DFT results

PET-OMat-S+D3(BJ) (machine-learned potential) gives Ga3AlS6 (space group P1) a formation energy of -0.9 eV per atom.
SevenNet-l3i5 (machine-learned potential) predicts that Cu2Sb (space group Fm-3m) has a formation energy of 0.2 eV per atom. In experiments on Cu2Sb (P4/nmm), the formation enthalpy is -2.75 kcal/mol.
SOGGA predicts that PbTa2O6 (space group P4/mmm) has a formation energy of -2.5 eV per atom.
r²SCAN-L predicts that Zr3TiBi2Sb2 (space group P3m1) has a formation energy of -0.5 eV per atom.
MS-PBEl predicts that PtTiSnSe6 (space group R3) (remark: doubtful: it includes the strain energy of another functional's geometry) has a formation energy of -0.5 eV per atom.
PET-MAD-S 1.6 (machine-learned potential) predicts that W3Ta2Nb (space group Amm2) has a formation energy of -0.1 eV per atom.
HSE06 hybrid DFT predicts that costibite CoSbS (space group Pmn21) (remark: doubtful: it includes the strain energy of another functional's geometry) has a formation energy of -0.4 eV per atom.
PET-MAD-S 1.6 (machine-learned potential) predicts that In4Ag2Zr (space group P4/mmm) has a formation energy of -0.2 eV per atom.
SG4 predicts that TaLiNa2SSe3 (space group Cm) (remark: doubtful: it includes the strain energy of another functional's geometry) has a formation energy of -0.9 eV per atom.
HSE06 hybrid DFT predicts that Ta4CN3 (space group P2/m) has a formation energy of -1.1 eV per atom.
r2SCAN meta-GGA predicts that rock-salt barium monoselenide has a formation energy of -2.4 eV per atom. When it is measured, the formation enthalpy is -89 kcal/mol (298.15 K).
PET-OMat-S (machine-learned potential) gives PbPdHf (space group F-43m) a formation energy of -0.4 eV per atom.
mBEEF gives W3S5Te (space group Cm) (remark: doubtful: it includes the strain energy of another functional's geometry) a formation energy of -0.6 eV per atom.
r2SCAN meta-GGA gives Nb2AlB6 (space group P6/mmm) a formation energy of -0.5 eV per atom.
SCAN predicts that sylvanite AgAuTe4 (remark: doubtful: it includes the strain energy of another functional's geometry) has a formation energy of -0.1 eV per atom.
r2SCAN meta-GGA gives LaIrSi3 (space group I4mm) a formation energy of -0.9 eV per atom.
SevenNet-l3i5 (machine-learned potential) gives SrZrGe2O7 (space group C2) a formation energy of -2.4 eV per atom.
DFT-LDA predicts that Mg2BeO3 (space group Imm2) (remark: doubtful: it includes the strain energy of another functional's geometry) has a formation energy of -2.9 eV per atom.
r2SCAN meta-GGA predicts that Al2PtCo (space group P21) has a formation energy of -0.8 eV per atom.
LAK gives CaBO3 (space group P1) (remark: doubtful: it includes the strain energy of another functional's geometry) a formation energy of -2.6 eV per atom.
GAM gives Ca3AsBrCl2 (space group P4/mmm) a formation energy of -1.7 eV per atom.
MACE-MPA-0 (machine-learned potential) predicts that AgIrHfSc (space group F-43m) has a formation energy of -0.6 eV per atom.
MACE-MPA-0 (machine-learned potential) predicts that SnLaN (space group P4/nmm) has a formation energy of -0.8 eV per atom.
r²SCAN+SOC gives InAu2Y3 (space group P4/mmm) a formation energy of -0.9 eV per atom.